First-principles data

At the r2SCAN meta-GGA level, the Σ3 (11 11 -1)/(115)[1-10] asymmetric tilt grain boundary in fcc Al (remark: not checked against measurements) shows a work of separation to the crystal's plain, relaxed faces of 1.85 J/m² and a work of cleaving the perfect crystal on the boundary's planes of 2.24 J/m².
At the r2SCAN meta-GGA level, the Σ3 (110) twist grain boundary in rock-salt TiN (remark: not checked against measurements) shows a work of separation to the crystal's plain, relaxed faces of 3.36 J/m² and a work of cleaving the perfect crystal on the boundary's planes of 5.93 J/m².
According to r2SCAN meta-GGA, the Σ17 (530) boundary between NaCl-type MgO grains tilted symmetrically about [001] (remark: not checked against measurements; a lower structure may exist) has a work of separation to the crystal's plain, relaxed faces of 2.07 J/m².
At the r2SCAN meta-GGA level, m-HfO₂ (122) twin boundary (remark: not checked against measurements) shows a work of separation to the crystal's plain, relaxed faces of 2.17 J/m² and a work of cleaving the perfect crystal on the boundary's planes of 3.49 J/m².
At the r2SCAN meta-GGA level, Re (hcp) bicrystal with a (202̄5) symmetric tilt boundary, rotation axis [12̄10] (remark: not checked against measurements; a lower structure may exist) shows a work of separation to the crystal's plain, relaxed faces of 5.79 J/m².
According to r2SCAN meta-GGA, the β-Sn (221)[11̄0] symmetric tilt grain boundary (remark: not checked against measurements; r2SCAN puts another bulk phase lower; the boundary is a wide layer) has a work of separation to the crystal's plain, relaxed faces of 0.84 J/m².
At the r2SCAN meta-GGA level, the Σ33 (714)/[112̄] symmetric tilt boundary of bcc-Nb (remark: not checked against measurements) shows a work of separation to the crystal's plain, relaxed faces of 3.59 J/m² and a work of cleaving the perfect crystal on the boundary's planes of 4.86 J/m².
At the r2SCAN meta-GGA level, the Σ9 (552)/(-1-12)[1-10] asymmetric tilt grain boundary in bcc Fe (remark: not checked against measurements; r2SCAN probably overstates its magnetism) shows a work of separation to the crystal's plain, relaxed faces of 3.89 J/m².
According to r2SCAN meta-GGA, the Σ41 (910)[001] symmetric tilt grain boundary in bcc Ta (remark: not checked against measurements; a lower structure may exist) has a work of separation to the crystal's plain, relaxed faces of 4.47 J/m².
According to r2SCAN meta-GGA, the Σ21 (111) twist grain boundary in fcc Au (remark: not checked against measurements) has a work of separation to the crystal's plain, relaxed faces of 1.60 J/m² and a work of cleaving the perfect crystal on the boundary's planes of 1.76 J/m².
At the r2SCAN meta-GGA level, the Σ7 (0001) twist grain boundary in hcp Zr (remark: not checked against measurements; r2SCAN puts another bulk phase lower) shows a work of separation to the crystal's plain, relaxed faces of 3.08 J/m².
At the r2SCAN meta-GGA level, the (312) twin interface in NiSi (MnP type) (remark: not checked against measurements; a lower structure may exist) shows a work of separation to the crystal's plain, relaxed faces of 2.93 J/m².